- reaction Ru(CH3)Cp(CO)2* → Ru(CH3)(CO)2* + (Cp)* on Ru(0001) precovered with 7.5 CO per nm², surface cell area 1.59 nm²: RPBE//rev-vdW-DF2 (remark: the barrier may be too high, as the path starts above the reactants' lowest state; the path may rise further; only an estimate, as no saddle converged) energy of the transition state relative to the gas-phase reactant 3.26 eV
- Ir(acac)(CO)2_ad → Ir(CH3C(O)CC(CH3)O)(CO)2_ad + H_ad on iridium (211) bearing 7.7 preadsorbed O per nm², 1.82 nm² cell, acac: acetylacetonate: r²SCAN+rVV10//rev-vdW-DF2 (remark: the same calculation in rev-vdW-DF2 missed its lab check on clean surfaces' barriers) energy of the transition state relative to the gas-phase reactant -0.91 eV, energy of the transition state less that on the clean surface, both relative to the gas 3.08 eV
- decomposition of surface-bound CH3CH2OH to surface-bound CH3CH2O and H on Rh(111) with 3.0 coadsorbed PF3 per nm², surface cell area 1.01 nm²: optB88-vdW//rev-vdW-DF2 (remark: the same calculation in rev-vdW-DF2 missed its lab check on clean surfaces' barriers; any barrier to entering the layer is left out) energy of the transition state relative to the gas-phase reactant -0.09 eV
- reaction Mo((CH3)3CN)2Cl2* → Mo((CH3)3CN)Cl2* + (CH3)3CN* on Mo(110) precovered with 2.3 (CH3)3CN per nm², surface cell area 1.75 nm²: rev-vdW-DF2 (remark: this method missed its lab check on clean surfaces' barriers; the barrier may be too high, as the path starts above the reactants' lowest state) energy of the transition state relative to the gas-phase reactant -1.91 eV, energy of the transition state less that on the clean surface, both relative to the gas 3.19 eV